{"compound": "the reaction TiBr4* + H* → TiBr3* + HBr* on Al-terminated Al3Ti(110) precovered with 17.1 H per nm²", "system": "1.4 nm² cell", "method": "r2SCAN+rVV10//rev-vdW-DF2", "remark": "the same calculation in rev-vdW-DF2 missed its lab check on clean surfaces' barriers; the barrier may be too high, as the path starts above the reactants' lowest state; the layer rearranges into a higher form than its reference, and a lower one may exist; the search may have missed a lower arrangement of the layer", "activation energy E_a (reference: reactants adsorbed separately) [eV]": 2.94}
{"compound": "the reaction acac* + N2H4* → Hacac* + NH2NH* on Ir(100)", "system": "Hacac: acetylacetone (enol), acac: acetylacetonate", "method": "rev-vdW-DF2", "remark": "this method missed its lab check; the barrier may be too low, as DFT didn't follow the whole path", "activation energy E_a (reference: reactants adsorbed separately) [eV]": 0.82}
{"compound": "reaction Ru(acac)2(CO)2* + O* → Ru(acac)(CO)2* + CH3C(O)2CHC(CH3)O* on Ru(0001) precovered with 5.0 O per nm²", "system": "1.59 nm² cell, acac: acetylacetonate", "method": "optB88-vdW//rev-vdW-DF2", "remark": "the same calculation in rev-vdW-DF2 missed its lab check on clean surfaces' barriers; a lower path, on which other bonds change too, may exist; only an estimate, as no saddle converged", "activation energy E_a (reference: reactants adsorbed separately) [eV]": 1.18}
{"compound": "the reaction PtF6* + Si* → PtF5* + SiF* on Pt(111)", "method": "RPBE//rev-vdW-DF2", "remark": "the saddle is only one stage's, and another may be higher; a lower minimum lies just before the saddle; DFT didn't follow the whole path", "activation energy E_a (reference: reactants adsorbed separately) [eV]": 0.04}
{"compound": "the reaction CHCCHO* + O* → CHCCO* + OH* on Rh(100)", "method": "optB88-vdW//rev-vdW-DF2", "remark": "the same calculation in rev-vdW-DF2 missed its lab check", "activation energy E_a (reference: reactants adsorbed separately) [eV]": 1.18}
{"compound": "elementary step Zr(C2H5)Br3(ads) + H(ads) → ZrBr3(ads) + C2H6(ads) on D023-ZrAl3(110) (Al termination)", "method": "r2SCAN+rVV10//rev-vdW-DF2", "remark": "the same calculation in rev-vdW-DF2 missed its lab check", "activation energy E_a (reference: reactants adsorbed separately) [eV]": 0.82}
{"compound": "conversion of the adsorbates Al(CH3CH(CH2)CH3)3Cl and RuCl3 into the adsorbates Al(CH3CH(CH2)CH3)2Cl and Ru(CH3CH(CH2)CH3)Cl3 on RuAl(110) terminated by a mixed Al–Ru layer", "method": "RPBE//rev-vdW-DF2", "activation energy E_a (reference: reactants adsorbed separately) [eV]": 0.60}
{"compound": "step MoBr4* + SiH3* → MoBr3* + SiH3Br* on the Mo/Si-terminated (110) facet of tetragonal MoSi2", "method": "rev-vdW-DF2", "remark": "this method missed its lab check", "activation energy E_a (reference: reactants adsorbed separately) [eV]": 0.70}
{"compound": "reaction MoH2Cp2* + H* → MoHCp2* + H2* on Mo/N-terminated β-Mo2N(001)", "method": "rev-vdW-DF2", "remark": "this method missed its lab check; an adsorbate's ring lies on the surface, and has nearly left its metal; only an estimate, as no saddle converged", "activation energy E_a (reference: reactants adsorbed separately) [eV]": 2.42}
{"compound": "the reaction Me-amd* + NH3* → HMe-amd* + NH2* on Co(0001)", "system": "HMe-amd: N,N'-dimethylacetamidine, Me-amd: N,N'-dimethylacetamidinate", "method": "RPBE//rev-vdW-DF2", "activation energy E_a (reference: reactants adsorbed separately) [eV]": 1.21}
{"compound": "the reaction Ti(N(CH3)2)2Cl2* + SiCl3* → Ti(N(CH3)2)2Cl* + SiCl4* on Si/Ti-terminated Ti5Si3(0001)", "method": "RPBE//rev-vdW-DF2", "remark": "the program warned about an electronic state; the barrier may be far too high, as the path may not begin at the reactant's lowest pose; further bonds break past the saddle", "activation energy E_a (reference: reactants adsorbed separately) [eV]": 2.07}
{"compound": "TiBr4* + SiCl3* → TiBr3* + SiBrCl3* on Si-terminated TiSi(210), indexed in the b < c < a setting", "method": "RPBE//rev-vdW-DF2", "remark": "only an estimate, as no saddle converged", "activation energy E_a (reference: reactants adsorbed separately) [eV]": 1.27}
{"compound": "reaction H2O* + O* → 2 OH* on Al/Rh-terminated RhAl(110) precovered with 6.9 Al(CH3) per nm²", "system": "A = 1.01 nm²", "method": "rev-vdW-DF2", "remark": "this method missed its lab check on clean surfaces' barriers; an adsorbed state may be short-lived; the surface itself rearranges; the layer rearranges into a higher form than its reference, and a lower one may exist", "activation energy E_a (reference: reactants adsorbed separately) [eV]": 0.63}
{"compound": "Al(C2H5)2* + NiCl2* -> Al(C2H5)2Cl* + NiCl* on Al-terminated NiAl (100)", "method": "RPBE//rev-vdW-DF2", "activation energy E_a (reference: reactants adsorbed separately) [eV]": 0.73}
{"compound": "reaction Mo(CH2CHCH2)Cp(CO)2* + O* → Mo(CH2CHCH2)Cp(CO)* + CO2* on Mo(111)", "method": "RPBE//rev-vdW-DF2", "remark": "the barrier may be far too high, as the path may not begin at the reactant's lowest pose; only an estimate, as no saddle converged", "activation energy E_a (reference: reactants adsorbed separately) [eV]": 1.53}
{"compound": "NH3* + I* → NH2* + HI* on the Si-terminated HfSi(210) surface (b < c < a)", "method": "RPBE//rev-vdW-DF2", "remark": "a lower minimum lies just before the saddle", "activation energy E_a (reference: reactants adsorbed separately) [eV]": 1.79}
{"compound": "the reaction Hf(NH2)Cp2Cl* + H* → Hf(NH2)Cp2* + HCl* on Hf/N-terminated HfN(100)", "method": "optB88-vdW//rev-vdW-DF2", "remark": "the same calculation in rev-vdW-DF2 missed its lab check; the path may rise further; the barrier may be far too high, as the path may not begin at the reactant's lowest pose; only an estimate, as no saddle converged; a reactant or product has no intact minimum", "activation energy E_a (reference: reactants adsorbed separately) [eV]": 4.10}
{"compound": "H2O(a) + Cl(a) → HCl(a) + OH(a) on Ni2Al3(10-11) (Al-terminated)", "method": "RPBE//rev-vdW-DF2", "remark": "a lower minimum lies just before the saddle; the top lies below the separated reactants or products", "activation energy E_a (reference: reactants adsorbed separately) [eV]": 0.66}